DFT results

Within r2SCAN meta-GGA, SrPd2Ga2 (space group P4/nmm) is found to have an atomic volume of 20 A^3/atom.

Within r2SCAN meta-GGA, Sc4CoPt (space group C2/c) is found to have an atomic volume of 20 A^3/atom.